{"formula": "ordered Hf0.5Zr0.5O2", "sg": "No. 7", "case": "W–Al complex (W(Hf)–Al(Zr)), polar orthorhombic phase, Hf and Zr in alternate (001) planes, charge -3, spin 1, about C1 symmetry, nucleus: W with 6 O at 2.09 to 2.26 Å and 1 Zr at 2.77 Å, part of the defect and with the most spin", "xc": "PBEsol on HSE06 geometries", "remark": "transition-metal guests' couplings missed their lab check; much of the isotropic part may be the PAW potential's error; the PAW potential made test molecules' isotropic parts too large; the orbital term is left out, and may be large; the isotropic part lacks core polarization", "¹⁸³W Fermi contact coupling a_iso [MHz]": -99.0}
{"formula": "o-HfO2", "sg": "No. 29", "case": "W-on-Hf substitution, charge 0, spin 1, about C1 symmetry, nucleus: W with 7 O at 2.04 to 2.25 Å, part of the defect and with the most spin", "xc": "HSE06", "remark": "transition-metal guests' couplings missed their lab check; much of the isotropic part may be the PAW potential's error; the PAW potential made test molecules' isotropic parts too large; the electron may be partly the host's own; the orbital term is left out, and may be large; the isotropic part lacks core polarization; in a test radical the isotropic part was over 25% off the all-electron value", "¹⁸³W Fermi contact coupling a_iso [MHz]": -184}